formula	symmetry	functional	remark	energy of mixing from Zr3Ir2RhIn3 and Ti3Ir2RhIn3 in the P-62m structure [meV/atom]
In3RhIr2Ti2Zr	Amm2	rMS-RPBEl	doubtful: it includes the strain energy of another functional's geometry	12.52